crystal; symmetry; case; functional; result
Ni10AlGaAs2; I4/mmm; -; r2SCAN meta-GGA; formation energy per atom -0.3 eV atom⁻¹
MgCd2HgTe4; R3m; (11-20) surface, 11.5 Å film; HSE06 hybrid DFT; "average nearest-neighbour interatomic distance 2.783 Å; slab thickness between the outermost nuclei 9.720 Å; minimum interatomic distance 2.732 Å"
TaPt2; Immm; neutral platinum vacancy, 27-atom cell; r2SCAN meta-GGA; density of states within about 0.4 eV of the Fermi energy 0.519 states/eV per atom
BeCd4S2Te3; Cm; -; HSE06 hybrid DFT; "cell length a 7.466 Å; unit-cell parameter b 4.312 Å; c-axis lattice parameter 17.93 Å; mass density 5.261 g/cm^3; average nearest-neighbour interatomic distance 2.529 Å; ⟨d_NN⟩ for Be 2.060 Å"